Q: What does HSEsol give for LiSr$_{2}$AgP$_{2}$ (P$\bar{6}$m2, hexagonal)?
A: The calculated direct band gap is 1.386 eV.

Q: What does HSE06 give for ZrTi$_{2}$Pt$_{3}$Si$_{3}$ (P3m1, trigonal)?
A: The calculated direct band gap is 2.216 eV.

Task: estimate the mTASK result for K$_{2}$Mg$_{2}$Si$_{2}$O$_{7}$ (P$\bar{3}$1m, trigonal) (P = 3 GPa).
Answer: calculated direct band gap 8.820 eV

Task: estimate the HSE06 result for SnCdS$_{2}$ (C2, monoclinic) (lattice fixed to that of SnHgS$_{2}$).
Answer: calculated direct band gap 1.711 eV